DFT results

## rock-salt InP, +1.6% uniaxial strain along [110]
DFT-LDA results
density of states within about 0.2 eV of the Fermi energy: 0.542 states/eV per atom
average Fermi velocity: 7.558 10⁵ m/s
elastic strain energy: 1.453 meV per atom
axial stress under uniaxial loading (tensile positive): 1.356 GPa

## CuThPO in P4/nmm
r2SCAN meta-GGA results
reflectance at 589 nm: 41.68 %
n at 589 nm: 4.256
imaginary part of the refractive index at 589 nm: 1.252
n at 193 nm: 2.490
imaginary part of the refractive index at 193 nm: 1.768